Calculations on a Zn atom (with a share of the trapped electrons; neighbours O at 1.98, 2.12 and 2.14 Å; nearest metal Zn at 2.57 Å; 1.67 Å from the defect) at an O vacancy (charge 0; the missing O was bonded to 1 In and 2 Zn; nearest metals Zn at 1.7 Å, Zn at 1.7 Å, In at 2.5 Å, Ga at 3.6 Å and Zn at 3.6 Å) in a-InGaZnO4 (cooling rate 270 K/ps) with HSE06 on r2SCAN geometries (remark: such values missed their lab check; a learned potential made the glass) yield an electric quadrupole interaction constant C_Q(⁶⁷Zn) of -23.9 MHz and an asymmetry η_Q of the quadrupole coupling tensor of 0.25.